First-principles data

O vacancy near the interface of amorphous Al<sub>2</sub>O<sub>3</sub> on monolayer WSe<sub>2</sub>, 1.7 Å into the amorphous Al2O3 from interface 1, at a site bonded to 3 Al
functional: HISS
remark: one site in one model; not converged with the cell's size; a lower structure may be missing; the same calculation in HSE06 missed its lab check
transition level above valence band of monolayer WSe2 (+2/0): 0.23 eV